crystal & symmetry & case & method & remark & result \\
\hline
Ta(CH3O)2(NH2) adsorbed on N-terminated ε-TaN(10-11) & - & - & optB88-vdW//rev-vdW-DF2 & the same calculation in rev-vdW-DF2 missed its lab check & formation energy relative to Ta(s), CH$_{4}$(g), H$_{2}$O(g), NH$_{3}$(g) and H$_{2}$(g) -2.98 eV \\
HfO2 & Pca21 & W on Hf's site, charge 0, spin 1, about C1 symmetry, nucleus: Hf with 7 O at 2.04 to 2.25 Å, 3.51 Å from the atom with the most spin & DD-PBE0 on HSE06 geometries & the electron may be partly the host's own & Voronoi spin population of the atom 0.003 electrons \\
InAlP$_{2}$ (P-4m2) doped with cadmium to 6.8×10²⁰ cm⁻³ (6.25% of the aluminum sites) & - & ordered alloy supercell, periodic charge-neutral doping, pristine r2SCAN lattice constants, SOC not included & r²SCAN & the same calculation in HSE06 missed its lab check & calculated ΔE$_{g}$ on doping (host-like band edges) -0.011 eV \\
OH⁻-induced splitting of the Si–Si linkage in Si(SiH$_{3}$)$_{2}$F-SiH$_{3}$ (a molecular model of silicon) in water with N(CH$_{3}$)$_{4}$⁺ present & - & associative reaction path, 1 M etchant as a preformed complex, 3 added explicit waters & LC-ωPBE-D3(BJ)/SMD//B3LYP-D4 & this method missed its lab check & largest free energy barrier at 25 °C measured from the reactants or any preceding minimum 40.8 kJ/mol; per-bond log10 TST rate (rate in s⁻¹) for 1 M preassociated etchant at T = 25 °C 5.6 \\
pristine (111) facet of Ni & - & ordered monolayer of the carboxylic acid C7H5F9O2 (R-COOH → RCOO* + ½ H2, R = 1H,1H,2H,2H-perfluorohexyl), areal density 3.21 nm⁻², 1-molecule supercell & r²SCAN+rVV10 on rev-vdW-DF2 geometries & not checked against measurements; uncertain by about 0.2 μB & Δμ$_{spin}$ of the ferromagnetic slab (coated − uncoated) 0.2 μB per molecule \\
hydroxylated α-Al2O3(0001), with 15.3 bridging OH per nm² & - & reaction O-AlMe(OiPr)* + H2O → O-Al(OH)(OiPr)* + CH4 (co-reactant's ligand exchange; following O-H* + AlMe2(OiPr) → O-AlMe(OiPr)* + CH4; the grafted Al is bonded to one O and one OH of the surface), 1.37 nm² cell & ωB97M-V//r²SCAN+rVV10 & not checked against measurements & reaction energy ΔE, separated reactants → separated products, at the most favorable site found -1.72 eV \\
rock-salt PbSe & Fm-3m & Pt incorporated on the Pb sublattice & DD-RSH-CAM & a further charge may be stable; this method missed its lab check & stable dopant charge state q (the only one) 0.00 e \\
α-cristobalite SiO$_{2}$(101) surface with 4.9 single silanol groups per nm² & - & band of the skeletal bend at C bonded to O and Ru (mixed with the skeletal bend at Ru bonded to seven C and O; the 3rd highest in wavenumber of 3 such; one mode per cell) at the reacting site before the step O-Ru(C5H5)(CO)2* + H2O → O-Ru(OH)(CO)2* + CpH (earlier: RuCpEt(CO)2 binds at O-H and loses Et as C2H6), cell area 1.6 nm² & GGA-PBEsol & not checked against measurements & IR intensity per cell with the field normal to the surface 5.1 km/mol \\